{"compound": "RbSrBO3", "space_group": "P213", "method": "hybrid DFT (HSE06)", "calculated direct gap Eg^dir [eV]": 4.72, "calculated band gap including spin-orbit coupling [eV]": 4.72}
{"compound": "thallic sulfide(011) slab", "space_group": "Cmc21", "method": "r2SCAN+rVV10", "surface energy γ [J m-2]": 0.3}
{"compound": "IrPS", "space_group": "P213", "method": "hybrid DFT (HSE06)", "atomic volume [Å3/atom]": 15}
{"compound": "Ge3P4", "space_group": "P-43m", "method": "DFT (r2SCAN)", "enthalpy of formation [eV/atom]": 0.0}
{"compound": "Mo6ZnSi", "space_group": "Pm-3", "system": "(210) surface", "method": "DFT (r2SCAN)", "work function φ [eV]": 4.4}
{"compound": "CuZn2InSe4", "space_group": "I-42m", "method": "AMSET (on r2SCAN's bands)", "μn in the cell [cm² V⁻¹ s⁻¹]": 983.6, "hole mobility (μh) of the cell's absorber [cm² V⁻¹ s⁻¹]": 41.2}
{"compound": "ZnGeAsP", "space_group": "I212121", "method": "DFT (r2SCAN)", "atomic volume [Å3/atom]": 21}
{"compound": "chalcopyrite ZGP", "space_group": "I-42d", "method": "AFQMC on the volume (against r2SCAN)", "auxiliary-field quantum Monte Carlo correction to the volume [%]": 0.2}